GGA-PBEsol gives RbKAg2Te2 (P-3m1) a formation energy of -0.61 eV per atom.